DFT results

Formula & Case & Theory & Remark & Effective coordination number in cation layer 7, counted from the positively polarized surface & Effective coordination number in cation layer 8, counted from the positively polarized surface \\
\hline
a free-standing (011) film of 8 cation layers cut from polar orthorhombic (Pca21) Hf0.5Zr0.5O2 & polar axis c, Hf and Zr in alternate planes, with 1 HF taken up on each face per 37 Å² cell & r2SCAN+rVV10 & not checked against measurements; it may have no barrier to the lower form; only metastable & 6.3 & 5.7 \\
Pca2_1 HfO$_2$ (101) slab in vacuum (8 cation layers) & polar direction [001], 1×2 periodicity, adsorbed F⁻ (positive face) and F substituting for lattice O (negative face), each at 1 per 73 Å² cell & r2SCAN+rVV10 & not checked against measurements & 6.4 & 5.2 \\